Formula & Case & Functional & Remark & Segregation energy relative to a substitutional site in bulk TiSi$_{2}$ (negative = favorable segregation) [eV] \\
\hline
Ni substitution for Ti at the (131) TB of C54 TiSi$_{2}$ & on the Ti site 1.3 Å from the boundary plane, 1 solute atom per 0.73 nm², a < b < c setting & DFT (r2SCAN) & not checked against measurements & -0.15 \\